Calculated properties

AlNb4 (I4/m)
functional: PET-MAD-S 1.6 (machine-learned potential)
shear modulus (Hill average): 40.53 GPa
Young's modulus (Hill average): 110.6 GPa
elastic constant C11: 190.9 GPa
elastic constant C12: 99.25 GPa
elastic constant C13: 115.9 GPa
elastic constant C33: 180.2 GPa

LuScNb2O8 (Cm)
functional: DFT (PBEsol)
shear modulus (Hill average): 46.10 GPa
Young's modulus (Hill average): 126.0 GPa
Poisson's ratio (Hill average): 0.367
longitudinal speed of sound in a polycrystal: 6.467 km/s
transverse speed of sound in a polycrystal: 2.968 km/s

SrCo2CuO4 (P4/mmm)
functional: r2SCAN meta-GGA
remark: doubtful
shear modulus (Hill average): 43.54 GPa
Young's modulus (Hill average): 112.8 GPa
elastic constant C11: 316.0 GPa
elastic constant C12: 110.0 GPa
elastic constant C13: 29.82 GPa
elastic constant C33: 77.09 GPa

Ba2AuO2F (R-3m)
functional: DFT (PBEsol)
shear modulus (Hill average): 11.01 GPa
Young's modulus (Hill average): 30.65 GPa
elastic constant C11: 79.61 GPa
elastic constant C12: 56.74 GPa
elastic constant C13: 38.58 GPa

Fr2Mn2BrCl5 (Amm2)
functional: DFT (PBEsol)
remark: not the ground state
shear modulus (Hill average): 6.66 GPa
Young's modulus (Hill average): 17.51 GPa
highest zone-centre vibration of the computed cell: 269.6 cm⁻¹
largest spin moment on one atom: 4.418 μB
energy of mixing from FrMnCl3 and FrMnBr3 in the P63/mmc structure: 2.020 meV/atom
Poisson's ratio (Hill average): 0.314

YRhAuCu (Pmmm)
functional: MACE-MPA-0 (machine-learned potential)
shear modulus (Hill average): 48.98 GPa
Young's modulus (Hill average): 130.3 GPa
Poisson's ratio (Hill average): 0.330
longitudinal speed of sound in a polycrystal: 4.223 km/s
transverse speed of sound in a polycrystal: 2.129 km/s
elastic Debye temperature: 274.4 K

PtNi3Si2 (P4mm)
functional: MACE-MPA-0 (machine-learned potential)
shear modulus (Hill average): 40.61 GPa
Young's modulus (Hill average): 113.8 GPa
elastic constant C11: 214.1 GPa
elastic constant C12: 186.8 GPa
elastic constant C13: 149.5 GPa
elastic constant C33: 325.4 GPa

Sr2CaMgO4 (Cmmm)
functional: rigid-ion Morse (force field)
shear modulus (Hill average): 45.93 GPa
Young's modulus (Hill average): 115.6 GPa
highest zone-centre vibration of the computed cell: 573.5 cm⁻¹
Poisson's ratio (Hill average): 0.259
longitudinal speed of sound in a polycrystal: 5.734 km/s
transverse speed of sound in a polycrystal: 3.273 km/s

Nb2RuAl3 (P63/mmc)
functional: MACE-MPA-0 (machine-learned potential)
shear modulus (Hill average): 70.76 GPa
Young's modulus (Hill average): 182.1 GPa
elastic constant C11: 229.0 GPa
elastic constant C12: 88.74 GPa
elastic constant C13: 102.2 GPa
elastic constant C33: 238.8 GPa

CsSbCl6 (R-3)
functional: DFT (PBEsol)
shear modulus (Hill average): 3.62 GPa
Young's modulus (Hill average): 9.39 GPa
elastic constant C11: 11.42 GPa
elastic constant C12: 4.27 GPa
elastic constant C13: 4.16 GPa

La2Al2TeSe3 (Pm)
functional: PET-OMAD-S (machine-learned potential)
shear modulus (Hill average): 30.86 GPa
Young's modulus (Hill average): 77.76 GPa
Poisson's ratio (Hill average): 0.260
longitudinal speed of sound in a polycrystal: 4.047 km/s
transverse speed of sound in a polycrystal: 2.305 km/s
elastic Debye temperature: 261.3 K

Ag2GeSeTe2 (Cmc21)
functional: PET-OMat-S (machine-learned potential)
shear modulus (Hill average): 11.41 GPa
Young's modulus (Hill average): 31.30 GPa
Poisson's ratio (Hill average): 0.371
longitudinal speed of sound in a polycrystal: 3.130 km/s
transverse speed of sound in a polycrystal: 1.416 km/s
elastic Debye temperature: 152.5 K

W2Co3Al (Cmmm)
functional: PET-OMat-S (machine-learned potential)
shear modulus (Hill average): 90.26 GPa
Young's modulus (Hill average): 240.0 GPa
Poisson's ratio (Hill average): 0.330
longitudinal speed of sound in a polycrystal: 5.339 km/s
transverse speed of sound in a polycrystal: 2.692 km/s
elastic Debye temperature: 385.2 K

BeTe (P42/mnm)
functional: PET-OMAD-S (machine-learned potential)
shear modulus (Hill average): 24.46 GPa
Young's modulus (Hill average): 63.63 GPa
energy relative to the zinc blende structure: 64.91 meV/atom
Poisson's ratio (Hill average): 0.301
longitudinal speed of sound in a polycrystal: 4.194 km/s
transverse speed of sound in a polycrystal: 2.238 km/s

TaNb3 (P2/m)
functional: PET-MAD-S 1.6 (machine-learned potential)
shear modulus (Hill average): 17.52 GPa
Young's modulus (Hill average): 49.92 GPa
Poisson's ratio (Hill average): 0.425
longitudinal speed of sound in a polycrystal: 3.581 km/s
transverse speed of sound in a polycrystal: 1.294 km/s
elastic Debye temperature: 166.2 K

Cs2CdO2 (I4/mmm)
functional: MACE-MPA-0 (machine-learned potential)
shear modulus (Hill average): 5.98 GPa
Young's modulus (Hill average): 16.05 GPa
elastic constant C11: 20.01 GPa
elastic constant C12: 8.53 GPa
elastic constant C13: 17.31 GPa
elastic constant C33: 53.40 GPa